{"formula": "(1 1 0)-oriented Ni2 Sc1 Zn1 surface", "sg": "P4/mmm, no. 123", "case": "11.0 Å film", "xc": "HSE06", "remark": "doubtful: it includes the strain energy of another functional's geometry", "E_surf [J/m²]": 1.39}
{"formula": "(1 0 0)-oriented Cr2 O8 Sc1 Y1 surface", "sg": "I4̄m2, no. 119", "case": "10.4 Å film", "xc": "PBEsol", "E_surf [J/m²]": 0.49}
{"formula": "Hf2TiRh3", "sg": "P4/mmm", "case": "(101) surface, 8.8 Å film", "xc": "r2SCAN+SOC", "remark": "doubtful: it includes the strain energy of another functional's geometry", "E_surf [J/m²]": 2.22}
{"formula": "(0 0 1)-oriented Mo8 Nb2 W1 surface", "sg": "C2/m, no. 12", "case": "20.4 Å film", "xc": "SG4", "remark": "doubtful: it includes the strain energy of another functional's geometry", "E_surf [J/m²]": 3.52}
{"formula": "(1 0 1)-oriented Cu3 Zr4 surface", "sg": "I4/mmm, no. 139", "case": "12.7 Å film", "xc": "EAM (force field)", "E_surf [J/m²]": 1.49}
{"formula": "(1 0 1)-oriented Ge1 Th2 surface", "sg": "I4/mcm, no. 140", "case": "6.9 Å film", "xc": "r2SCAN", "E_surf [J/m²]": 1.34}
{"formula": "(112̄0)-oriented C1 Cr1 N1 Zr1 surface", "sg": "R3m, no. 160", "case": "6.3 Å film", "xc": "PET-OMat-S (machine-learned potential)", "remark": "not the ground state", "E_surf [J/m²]": 2.19}
{"formula": "(101̄0)-oriented Ga2 La1 Pd2 Sc1 surface", "sg": "P3̄m1, no. 164", "case": "11.5 Å film", "xc": "BLYP", "remark": "doubtful: it includes the strain energy of another functional's geometry", "E_surf [J/m²]": 0.99}